Calculated properties

crystal; symmetry; theory; remark; formation energy [eV per atom]
ordered Mg0.75Zn0.25O; Pm-3m, cubic; SevenNet-l3i5 (machine-learned potential); -; -2.4
YTaAg2Cu8; R3m, rhombohedral; DFT-r2SCAN; -; -0.1
Pr2Mn4Co13; R3m; DFT-PBE; -; 0.0
ordered WS0.5Se1.5; P3m1, trigonal; PBE+D3(BJ); -; -0.6
ordered W0.5Mo0.5S2; Pm, monoclinic; PET-MAD-S 1.6 (machine-learned potential); doubtful: it includes the strain energy of another functional's geometry; -0.8
ordered Zr0.25Hf0.75O2; Pmm2, orthorhombic; DFT-PBE; -; -3.4
Y2PdInGe4; P4/mmm; PET-OMAD-S (machine-learned potential); -; -0.6
Bi2FeGaO6; R3, rhombohedral; DFT-PBEsol; -; -1.4